Calculated properties

Task: estimate the r2SCAN+rVV10 result for orthorhombic CsAuSe (space group Cmcm).
Answer: electron DOS effective mass 0.70 m_0, effective density of states in the conduction band at 300 K 1.5e+19 cm^-3, energy separation to the next conduction band 0.17 eV, effective hole mass 0.95 m_0, hole DOS mass m_dh 1.1 m_0 and effective DOS N_v (T = 300 K) 2.9e+19 cm^-3

Task: estimate the r2SCAN+rVV10 result for monoclinic TlCaPS₄ (space group P2₁/m).
Answer: electron DOS effective mass 0.65 m_0, effective density of states in the conduction band at 300 K 1.3e+19 cm^-3, energy separation to the next conduction band 0.51 eV, effective hole mass 1.5 m_0, hole DOS mass m_dh 3.7 m_0 and effective DOS N_v (T = 300 K) 1.8e+20 cm^-3

Task: estimate the r2SCAN+U+rVV10 result for chalcophanite (ZnMn₃O₇·3H₂O).
Answer: electron DOS effective mass 5.9 m_0, effective density of states in the conduction band at 300 K 3.6e+20 cm^-3, E(next same-spin CB) − E(lowest CB) 0.00 eV, energy of the opposite-spin conduction band minimum above the CBM 0.40 eV, effective hole mass 9.3 m_0 and hole DOS mass m_dh 9.0 m_0

Q: What does r2SCAN+U+rVV10 give for LiTlMnBr6 (space group P312)?
A: The electron DOS effective mass is 0.25 m_0, the effective density of states in the conduction band at 300 K is 3.2e+18 cm^-3, the E(next same-spin CB) − E(lowest CB) is 0.57 eV, the effective hole mass is 1.2 m_0, the hole DOS mass m_dh is 2.8 m_0 and the effective DOS N_v (T = 300 K) is 1.2e+20 cm^-3.

Task: estimate the r2SCAN+rVV10 result for orthorhombic potassium tetraselenotungstate (K₂WSe₄) (space group Pnma).
Answer: electron DOS effective mass 1.0 m_0, effective density of states in the conduction band at 300 K 2.5e+19 cm^-3, energy separation to the next conduction band 0.20 eV, effective hole mass 1.1 m_0, hole DOS mass m_dh 1.4 m_0 and effective DOS N_v (T = 300 K) 4.3e+19 cm^-3

Q: What does r²SCAN give for hexagonal La₃MnWO₆S₃ (space group P6₃/m)?
A: The electron DOS effective mass is 12 m_0, the effective density of states in the conduction band at 300 K is 1.1e+21 cm^-3, the E(next same-spin CB) − E(lowest CB) is 0.01 eV, the effective hole mass is 15 m_0, the hole DOS mass m_dh is 9.4 m_0 and the effective DOS N_v (T = 300 K) is 7.2e+20 cm^-3.

Task: estimate the r2SCAN+rVV10 result for monoclinic KEuPS₄ (space group P2₁/m).
Answer: electron DOS effective mass 0.90 m_0, effective density of states in the conduction band at 300 K 2.1e+19 cm^-3, E(next same-spin CB) − E(lowest CB) 0.31 eV, energy of the opposite-spin conduction band minimum above the CBM 0.01 eV, hole DOS mass m_dh 16 m_0 and effective DOS N_v (T = 300 K) 1.6e+21 cm^-3

Task: estimate the r2SCAN+U result for rhombohedral Li₂CaMnCl₆ (space group R3).
Answer: electron DOS effective mass 14 m_0, effective density of states in the conduction band at 300 K 1.3e+21 cm^-3, E(next same-spin CB) − E(lowest CB) 0.00 eV, energy of the opposite-spin conduction band minimum above the CBM 0.44 eV, effective hole mass 9.6 m_0 and hole DOS mass m_dh 11 m_0

Task: estimate the r2SCAN+U result for triclinic CoAlF₆ (space group P-1).
Answer: electron DOS effective mass 27 m_0, effective density of states in the conduction band at 300 K 3.5e+21 cm^-3, E(next same-spin CB) − E(lowest CB) 0.14 eV, effective hole mass 9.5 m_0, hole DOS mass m_dh 11 m_0 and effective DOS N_v (T = 300 K) 8.7e+20 cm^-3

Q: What does r²SCAN give for orthorhombic BaCd₂Ti₂O₇ (space group Imm2)?
A: The electron DOS effective mass is 0.74 m_0, the effective density of states in the conduction band at 300 K is 1.6e+19 cm^-3, the energy separation to the next conduction band is 0.50 eV, the effective hole mass is 5.2 m_0, the hole DOS mass m_dh is 12 m_0 and the effective DOS N_v (T = 300 K) is 1.1e+21 cm^-3.

Q: What does r2SCAN+rVV10 give for monoclinic potassium tetraiodoaurate (KAuI₄) (space group P2₁/c)?
A: The electron DOS effective mass is 0.39 m_0, the effective density of states in the conduction band at 300 K is 6.2e+18 cm^-3, the energy separation to the next conduction band is 0.46 eV, the effective hole mass is 2.1 m_0, the hole DOS mass m_dh is 2.6 m_0 and the effective DOS N_v (T = 300 K) is 1.1e+20 cm^-3.

Task: estimate the r2SCAN+rVV10 result for monoclinic TlAgScBr₆ (space group C2).
Answer: electron DOS effective mass 4.9 m_0, effective density of states in the conduction band at 300 K 2.7e+20 cm^-3, E(next same-spin CB) − E(lowest CB) 2.53 eV, effective hole mass 2.2 m_0, hole DOS mass m_dh 3.2 m_0 and effective DOS N_v (T = 300 K) 1.5e+20 cm^-3

Q: What does r2SCAN+rVV10 give for monoclinic C₁₁H₁₅FN₂O₅ (space group C2)?
A: The electron DOS effective mass is 7.9 m_0, the effective density of states in the conduction band at 300 K is 5.6e+20 cm^-3, the energy separation to the next conduction band is 0.02 eV, the effective hole mass is 4.6 m_0, the hole DOS mass m_dh is 5.3 m_0 and the effective DOS N_v (T = 300 K) is 3e+20 cm^-3.

Task: estimate the r²SCAN result for monoclinic Y₃Ag₄MnS₈ (space group C2/m).
Answer: electron DOS effective mass 0.32 m_0, effective density of states in the conduction band at 300 K 4.5e+18 cm^-3, E(next same-spin CB) − E(lowest CB) 1.75 eV, energy of the opposite-spin conduction band minimum above the CBM 1.38 eV, effective hole mass 0.71 m_0 and hole DOS mass m_dh 0.70 m_0

Task: estimate the r2SCAN+rVV10 result for Fr2Mn3S4 (space group Ibam).
Answer: electron DOS effective mass 3.2 m_0, effective density of states in the conduction band at 300 K 1.4e+20 cm^-3, E(next same-spin CB) − E(lowest CB) 0.01 eV, effective hole mass 5.3 m_0, hole DOS mass m_dh 8.1 m_0 and effective DOS N_v (T = 300 K) 5.8e+20 cm^-3

Task: estimate the r2SCAN+U+rVV10 result for monoclinic CsCuFe₂Br₈ (space group C2/m).
Answer: electron DOS effective mass 6.1 m_0, effective density of states in the conduction band at 300 K 3.8e+20 cm^-3, E(next same-spin CB) − E(lowest CB) 0.03 eV, effective hole mass 15 m_0, hole DOS mass m_dh 9.9 m_0 and effective DOS N_v (T = 300 K) 7.8e+20 cm^-3